formula; symmetry; case; method; remark; result
orthorhombic ordered Hf0.5Zr0.25Ti0.25O2; Pmm2; -; SCAN; doubtful; electron effective mass m* 3.37 m0
monoclinic ordered TiSi0.5Ge0.5; C2/m; biaxially strained by -3.6% in the (010) plane, cell otherwise fixed; PBEsol; -; "DOS within ~0.2 eV of E_F 0.469 states/eV per atom; strain energy per atom 41.41 meV atom⁻¹; mean in-plane stress σ_∥ (positive = tensile) -13.23 GPa"